Computed values

Task: estimate the optB88-vdW result for the (100) surface of Te (Cmmm) (11.3 Å film) (remark: doubtful).
Answer: DOS within ~0.2 eV of E$_{F}$ 0.556 states/eV per atom

Q: What does DFT (PBE) give for the (11$\bar{2}$0) surface plane of lutetium ruthenium sulfide LuRuS$_{2}$ (R$\bar{3}$m) (5.8 Å film)?
A: The DOS within ~0.2 eV of E$_{F}$ is 0.646 states/eV per atom.